Simulation summary

Task: estimate the r2SCAN result for SrMg3TiN4 in Cm (at 300 K).
Answer: frequency at 50% cumulative lattice thermal conductivity for 100 nm grains 143 cm⁻¹ and frequency at 90% cumulative lattice thermal conductivity for 100 nm grains 356 cm⁻¹

Task: estimate the r2SCAN result for beta-Cu3V2O8 (absolute temperature 300 K).
Answer: wavenumber below which vibrational modes carry 50% of the heat current 61 cm⁻¹ and wavenumber below which vibrational modes carry 90% of the heat current 163 cm⁻¹

Q: What does r2SCAN give for FeAs2 in No. 58?
A: The high-frequency relative permittivity is 21.8, the ε_ionic is 13.4, the refractive index is 4.67, the birefringence δ is 0.524, the R (below Eg) is 0.419 and the electronic polarizability αe is 9.39 Å³ per formula unit.

Task: estimate the r2SCAN result for Rb2Tl2PdO6 in No. 12.
Answer: rms atomic displacement of rubidium per Cartesian direction at 298 K 0.130 angstrom, rms atomic displacement of thallium per Cartesian direction at 298 K 0.084 angstrom, rms atomic displacement of palladium per Cartesian direction at 298 K 0.070 angstrom and rms atomic displacement of oxygen per Cartesian direction at 298 K 0.091 angstrom